DFT results

We ran HSE on a threefold-coordinated Ga with a dangling bond, bonded to two As and one O, near the interface of Al2O3 on the Ga-terminated GaAs(001) surface (0.7 Å into the GaAs from interface 1, the upper cation-terminated (001) face of GaAs against Al2O3) (remark: one site in one model; a metastable level; this method failed its lab check on Si and SiC) and found that its transition level above valence band of GaAs (+1/0) is 1.15 eV, its transition level below conduction band of GaAs (+1/0) is 0.10 eV, its transition level above valence band of amorphous Al2O3 (+1/0) is 3.91 eV, its transition level below conduction band of amorphous Al2O3 (+1/0) is 1.53 eV, its transition level above valence band of GaAs (0/-1) is 1.12 eV and its transition level below conduction band of GaAs (0/-1) is 0.13 eV.
When Ga on As's site near the interface of pseudomorphic Al0.25Ga0.75As on GaAs(001) (4.9 Å into the Al0.25Ga0.75As from interface 1, at a site bonded to 1 Al + 3 Ga) is calculated with TASK (remark: one site in one model; the same calculation in HSE06 missed its lab check), the transition level above valence band of GaAs (0/-1) is 0.33 eV and the transition level above valence band of GaAs (-1/-2) is 0.69 eV.